DFT results

orthorhombic SiSe2, copper substituting for silicon, on 1 of 12 sublattice sites | vdW-DF2 | total spin magnetic moment of the cell 0.998 μB | maximum site-projected spin moment 0.160 μB
zinc-blende CdS, zirconium substituting for cadmium, on 1 of 16 sublattice sites | PBEsol (remark: doubtful: the moment doesn't fit the electron count, so bands are partly filled on this k-mesh) | total spin magnetic moment of the cell 1.037 μB | maximum site-projected spin moment 0.485 μB
CuC2N3 (Cmcm), Fe substituting for Cu, 1 in 6 | r2SCAN+D3(BJ) (remark: doubtful) | total spin magnetic moment of the cell 3 μB | maximum site-projected spin moment 2.888 μB
Sr2ZrSnO6 (P21/c), bismuth substituting for tin, on 1 of 4 sublattice sites | r2SCAN+rVV10 (remark: doubtful: the moment doesn't fit the electron count, so bands are partly filled on this k-mesh) | total spin magnetic moment of the cell 0.778 μB | maximum site-projected spin moment 0.137 μB
powellite (CaMoO4), gallium substituting for molybdenum, on 1 of 4 sublattice sites | PBEsol (remark: doubtful: it relaxed to a cell whose proportions differ from the given one's by over 8%) | total spin magnetic moment of the cell 3 μB | maximum site-projected spin moment 0.481 μB
CoC4N6 (Pnnm), selenium substituting for nitrogen (next to 1 C), on 1 of 24 sublattice sites | PBEsol | total spin magnetic moment of the cell 5 μB | maximum site-projected spin moment 1.451 μB
SrTaF7 (P21/m), selenium substituting for fluorine (site 3 of 5), on 1 of 28 sublattice sites | r2SCAN+D3(BJ) | total spin magnetic moment of the cell 1 μB | maximum site-projected spin moment 0.658 μB
c-Zr3N4, lithium substituting for zirconium, on 1 of 12 sublattice sites | r2SCAN+rVV10 (remark: doubtful: the cell isn't fully relaxed) | total spin magnetic moment of the cell 0.771 μB | maximum site-projected spin moment 0.113 μB